Simulation summary

monoclinic AgZnGaS3 (Cm, no. 8) was studied in r2SCAN+rVV10, where its rigidity modulus equals 25 GPa and its Young's modulus (Y) equals 68 GPa.